Computed values

Task: estimate the r2SCAN+rVV10 result for the reaction OMe* + SiMe3(NMe2) → NMe2* + SiMe3(OMe) (SiMe3(NMe2) = (dimethylamino)trimethylsilane) on α-cristobalite SiO2(101) with 4.9 OCH3 per nm² (1.63 nm² cell) (remark: not checked against measurements).
Answer: reaction energy (from the separated reactants to the adsorbed products) -0.43 eV, reaction energy (from the separated reactants to the separated products) 0.02 eV and desorption energy of the gaseous product 0.46 eV

Task: estimate the optB88-vdW//rev-vdW-DF2 result for the Mo(OH)F4* fragmentation step giving MoF4* + OH* on an Mo(110) slab (remark: this method puts whole depositions too far uphill).
Answer: reaction energy (each species adsorbed separately) -0.52 eV

Q: What does RPBE//rev-vdW-DF2 give for the CCHCHCCHC* fragmentation step giving CCHCHC* + CHC* on an Co(0001) slab (remark: not checked against measurements)?
A: The reaction energy (each species adsorbed separately) is 0.03 eV.

Task: estimate the r2SCAN+rVV10//rev-vdW-DF2 result for the fragmentation of surface-bound Ir(cyclo[CCHCHCHCH])(cod) into Ir(cod) and cyclo[CCHCHCHCH] adsorbates on iridium (211) (cod: 1,5-cyclooctadiene) (remark: this method puts whole depositions too far uphill).
Answer: reaction energy (each species adsorbed separately) -0.49 eV

Task: estimate the r2SCAN+rVV10//rev-vdW-DF2 result for AlCl3(a) → AlCl2(a) + Cl(a) on the Ru(0001) facet (remark: this method puts whole depositions too far uphill).
Answer: reaction energy (each species adsorbed separately) -0.37 eV

Q: What does optB88-vdW//rev-vdW-DF2 give for the surface reaction SiBr2(CH3)2_ads → SiBr(CH3)2_ads + Br_ads on single-crystal W(110) (remark: not checked against measurements)?
A: The reaction energy (each species adsorbed separately) is 0.14 eV.

Task: estimate the RPBE//rev-vdW-DF2 result for the reaction NH3* + F* → NH2* + HF* on the Co/Si-terminated CoSi(100) surface (remark: not checked against measurements).
Answer: reaction energy (each species adsorbed separately) 1.12 eV

Task: estimate the rev-vdW-DF2 result for loss of a C atom from CCCC* to the Si-terminated TaSi2(10-12) surface, leaving CCC* + C* (remark: not checked against measurements; the surface itself rearranges).
Answer: reaction energy (each species adsorbed separately) 0.56 eV

Task: estimate the r2SCAN+rVV10//rev-vdW-DF2 result for the reaction Mo((CH3)3CN)2(N(CH3)2)2(NH2)* → Mo((CH3)3CN)2(N(CH3)2)2(NH)* + H* on Mo/N-terminated β-Mo2N(001) (remark: this method puts whole depositions too far uphill).
Answer: reaction energy (each species adsorbed separately) 0.04 eV

Q: What does r2SCAN+rVV10//rev-vdW-DF2 give for the reaction Al(CH3)2Cl* → Al(CH3)2* + Cl* on Al-terminated θ-CuAl2(001) precovered with 15.7 Al per nm² (A = 1.46 nm²) (remark: this method puts whole depositions too far uphill; the surface itself rearranges)?
A: The reaction energy (each species adsorbed separately) is 0.14 eV.

Task: estimate the rev-vdW-DF2 result for the reaction Al(Cp)* → Al* + (Cp)* on Al-terminated Al3Ta(110) (remark: this method puts whole depositions too far uphill).
Answer: reaction energy (each species adsorbed separately) -0.14 eV

Q: What does rev-vdW-DF2 give for the reaction CCHCHCHC* → CHCHCHC* + C* on Rh(111) precovered with 6.0 O per nm² (1.01 nm² cell) (remark: not checked against measurements)?
A: The reaction energy (each species adsorbed separately) is 1.05 eV.

Task: estimate the HSE06-D3(BJ)//r2SCAN+rVV10 result for the reaction H* + H* → H2(g) (recombinative desorption) at the two atoms of one dimer (Si-H and Ge-H) on otherwise clean Si0.5Ge0.5(001)-(2×1) coherently strained to Si (−2.0% strain) (surface supercell of 2.36 nm²) (remark: not checked against measurements; one random arrangement of the alloy; other bonds change too; the reference surface relaxed to a lower form; the surface rearranged as it relaxed).
Answer: reaction energy (to the separated products) 1.62 eV, reaction energy (to the adsorbed products, before desorption) 1.51 eV and desorption energy of the gaseous product 0.11 eV

Q: What does r2SCAN+rVV10//rev-vdW-DF2 give for the reaction cyclo[CH(SiI2)CHCHCHCH]* → cyclo[CH(SiI)CHCHCHCH]* + I* on Si-terminated IrSi(011) (axes b < a < c) (remark: not checked against measurements)?
A: The reaction energy (each species adsorbed separately) is -0.25 eV.

Task: estimate the rev-vdW-DF2 on r2SCAN+rVV10 geometries result for the reaction Si-O + H2O → Si-OH + H-O of one molecule with one Si-O bond in amorphous SiO_x (x = 1.75) in a supercell of composition Si40O70 (scission of a representative 1.63 Å bond, with 4 O around the attacked silicon and 2 Si subtending 139° at the leaving oxygen) (remark: the same calculation in r2SCAN+rVV10 missed its lab check on reaction energies; the glass is a bond-switching model; other bonds change too).
Answer: reaction energy (from the free gas and the empty glass, negative if favourable) 0.75 eV

Q: What does r2SCAN+rVV10//rev-vdW-DF2 give for the reaction AlCl2F* → AlCl2* + F* on Al/Rh-terminated RhAl(110) (remark: this method puts whole depositions too far uphill)?
A: The reaction energy (each species adsorbed separately) is 0.75 eV.

Task: estimate the optB88-vdW//rev-vdW-DF2 result for bond cleavage in Ta(CH3)Cl* yielding Ta(CH3)* + Cl* on ε-TaN(10-11) terminated by N atoms (remark: this method puts whole depositions too far uphill).
Answer: reaction energy (each species adsorbed separately) 0.09 eV

Task: estimate the RPBE//rev-vdW-DF2 result for splitting of adsorbed CH into adsorbed carbon and adsorbed H on Si-terminated NbSi2(10-12) (remark: not checked against measurements).
Answer: reaction energy (each species adsorbed separately) 0.72 eV

Q: What does optB88-vdW//rev-vdW-DF2 give for the reaction Al(CH3CH(CH2)CH3)(Cp)* → Al(Cp)* + CH3CH(CH2)CH3* on Al/Ir-terminated IrAl(110) (remark: this method puts whole depositions too far uphill)?
A: The reaction energy (each species adsorbed separately) is 0.19 eV.

Task: estimate the rev-vdW-DF2//r2SCAN+rVV10 result for the reaction O-H* + Ru(EtCp)2 → O-Ru(EtCp)* + EtCpH (Ru(EtCp)2 = bis(ethylcyclopentadienyl)ruthenium) at a full inhibitor layer of aniline (bound by aniline + OH* → C6H6N* + H2O; 4.2 per nm²), less one molecule per cell, on amorphous HfO2 with 6.7×10¹⁴ OH/cm² (supercell area of 1.19 nm²) (remark: not checked against measurements; one patch of a glass that a learned potential made).
Answer: reaction energy (from the separated reactants to the adsorbed products) 0.95 eV and reaction energy (from the separated reactants to the separated products) 1.68 eV

Task: estimate the rev-vdW-DF2//r2SCAN+rVV10 result for the reaction MoOF4 → MoOF3* + F* on amorphous MoO3 with 4.1 OH per nm² (a model of molybdenum's native oxide) (1.46 nm² cell) (remark: not checked against measurements; one patch of a glass that a learned potential made).
Answer: reaction energy (from the separated reactants to the adsorbed products) -0.55 eV

Q: What does optB88-vdW//rev-vdW-DF2 give for the reaction Mo(cyclo[CCHCHCHCH])* → Mo* + cyclo[CCHCHCHCH]* on Si-terminated tetragonal MoSi2(112) (remark: this method puts whole depositions too far uphill)?
A: The reaction energy (each species adsorbed separately) is 2.04 eV.

Q: What does optB88-vdW//r2SCAN+rVV10 give for the reaction Ru(dmbd)(CO)3 → Ru(dmbd)(CO)2* + CO (Ru(dmbd)(CO)3 = tricarbonyl(2,3-dimethylbutadiene)ruthenium) at a full inhibitor layer of acetylacetone (enol) (bound by Hacac + NH2* → C5H7O2* + NH3; 3.4 per nm²), less one molecule per cell, on a-Si3N4 with an areal density of 4.3 per nm² for NH2 and 4.3 per nm² for NH (supercell area of 1.16 nm²) (remark: not checked against measurements; a spectator ligand has slipped on or left its metal; its edge-sharing tetrahedra may be unusually reactive; one patch of a glass that a learned potential made; the slab has a lower form)?
A: The reaction energy (from the separated reactants to the separated products) is 1.92 eV.

Q: What does optB88-vdW//rev-vdW-DF2 give for SiI3CH3* → SiI2CH3* + I* on C49 TiSi2(021) (Si-terminated, a < c < b setting) (remark: not checked against measurements)?
A: The reaction energy (each species adsorbed separately) is -1.41 eV.